Simulation summary

We ran PBEsol on Cd₃Hg₂Se₂Te₃ (R3m) and found that its polycrystalline shear modulus in the Voigt-Reuss-Hill approximation is 13.96 GPa, its Hill-averaged Young's modulus is 37.93 GPa, its single-crystal elastic constant C11 is 67.41 GPa, its single-crystal elastic constant C12 is 35.46 GPa, its single-crystal elastic constant C13 is 31.00 GPa and its single-crystal elastic constant C33 is 72.00 GPa.
We ran r²SCAN on Li2TlPBr6 (R-3) and found that its lattice parameter a is 6.692 Å, its c is 23.31 Å, its mass density is 4.015 g/cc and its average nearest-neighbor distance ⟨d_NN⟩ is 2.682 Å.
When CsRbK₂Se₂ (P4mm) is calculated with LDA, the bulk elastic modulus is 22 GPa.
We ran PBEsol on Hf4C (Pm-3m) (remark: doubtful) and found that its mean density of states in a window of roughly ±0.2 eV centred on E_F is 1.185 states/eV per atom.